{"formula": "Pd2In3", "sg": "P-3m1", "case": "+2.4% uniaxial strain along [0001]", "xc": "r²SCAN", "volume [Å³/atom]": 20.2}
{"formula": "Zr4GaSnN2", "sg": "P-6m2, No. 187", "xc": "MACE-MPA-0 (machine-learned potential)", "volume [Å³/atom]": 16.8}